{"formula": "Be2PN3", "sg": "No. 36", "xc": "r2SCAN meta-GGA", "volume per atom [Å³ per atom]": 7.8}
{"formula": "Mn3Mo2O8", "sg": "No. 1", "xc": "r2SCAN meta-GGA", "volume per atom [Å³ per atom]": 11.3}